DFT results

Task: estimate the MACE-MPA-0 (machine-learned potential) result for Ni2Co3RuSi4 [P2/m].
Answer: atomic volume 12.3 Å^3/atom

Q: What does r2SCAN+rVV10 give for Mo2O2ICl7 [P1]?
A: The atomic volume is 24.1 Å^3/atom.

Task: estimate the GGA-PBEsol result for In3Ga3Al2P2As6 [C2].
Answer: atomic volume 24.0 Å^3/atom

Q: What does HSE give for Nb3Zr3GeSi2 [P-62m]?
A: The atomic volume is 18.2 Å^3/atom.

Task: estimate the r²SCAN result for Zr4NS [I41md].
Answer: atomic volume 18.6 Å^3/atom

Q: What does r²SCAN give for In6Ga2As4SbP3 [Fmm2]?
A: The atomic volume is 26.7 Å^3/atom.

Q: What does r²SCAN give for Sr4SeTe3 [Cmmm]?
A: The atomic volume is 36.1 Å^3/atom.

Q: What does EAM (force field) give for CoPt3Ni2 [C2/m]?
A: The atomic volume is 12.7 Å^3/atom.